{"formula": "CuNi2", "sg": "I4_1/amd", "xc": "r2SCAN meta-GGA", "cell volume per atom [Å^3/atom]": 10.8}
{"formula": "Sc2CuAgO4", "sg": "P2/m", "xc": "r2SCAN meta-GGA", "mixing enthalpy with respect to R-3m ScCuO2 and R-3m ScAgO2 [meV/atom]": 16.61}
{"formula": "HgMgSe2", "sg": "I-42d", "case": "Ag substitutional on Mg, 1 of 10 replaced", "xc": "DFT (PBEsol)", "energy of substitution [eV]": 3.02}
{"formula": "Fe2Si", "sg": "P-3m1", "xc": "PBEsol+SOC", "net magnetic moment μ [Bohr magnetons per atom]": 0.67}
{"formula": "Cd4MnS4Se", "sg": "I-4", "xc": "PBEsol+DMFT", "max. long-lived d moment (PM state) [μ_B]": 4.803, "highest instantaneous on-site magnetic moment of the d electrons [μ_B]": 4.824}
{"formula": "SnCdPb2Te4", "sg": "R3m", "xc": "MACE-MPA-0 (machine-learned potential)", "bulk modulus B [GPa]": 40}
{"formula": "CoIr2Sc3", "sg": "P-3m1", "xc": "DFT (PBEsol)", "remark": "without LO-TO splitting", "ω_max(Γ) [cm^-1]": 288}
{"formula": "SnGeSTe", "sg": "Pm", "case": "free-standing 2D crystal, 1L nanosheet", "xc": "r2SCAN+rVV10", "remark": "doubtful", "ionization energy [eV]": 4.82}
{"formula": "Zn3Zr2", "sg": "P4/mbm", "xc": "HSE06 hybrid DFT", "density of states N(E) averaged over approximately E_F ± 0.4 eV [states/eV per atom]": 0.301}
{"formula": "LiNa2PSe4", "sg": "I-4", "case": "(100) surface plane, thickness t = 3.6 Å", "xc": "HISS", "theoretical band gap [eV]": 3.39}
{"formula": "rock-salt MgO", "case": "Pd substitutional on Mg, 1 of 27 replaced", "xc": "PBEsol+SOC", "total spin moment per cell [μ_B]": 1.993, "maximum spin magnetic moment on a single atom [μ_B]": 1.210, "maximum absolute site-resolved orbital moment m_orb [μ_B]": 0.164}
{"formula": "ZnRh3Nb2", "sg": "P4/mmm", "case": "neutral vacancy on the Zn sublattice, 24-atom cell, chemical potentials of the pure elements", "xc": "MS0", "remark": "doubtful: it includes the strain energy of another functional's geometry", "defect formation energy [eV]": 2.42}
{"formula": "AgCsF3", "sg": "I4/mcm", "xc": "DFT-LDA", "density of states N(E) averaged over approximately E_F ± 0.4 eV [states/eV per atom]": 0.251}
{"formula": "GaZn3Ba", "sg": "I4mm", "case": "neutral vacancy on the Zn sublattice (4-fold site), 25-atom cell, chemical potentials of the pure elements", "xc": "r2SCAN meta-GGA", "defect formation energy [eV]": 0.60}
{"formula": "In2Sc3YN6", "sg": "P-3m1", "case": "neutral H interstitial, 36-atom cell, chemical potentials of the pure elements", "xc": "PET-OMat-S (machine-learned potential)", "defect formation energy [eV]": 0.95}
{"formula": "Ni3V", "sg": "Pmmn", "case": "(001) surface plane, thickness t = 8.7 Å", "xc": "DFT-LDA", "remark": "doubtful: it includes the strain energy of another functional's geometry", "E_surf [J m-2]": 2.76}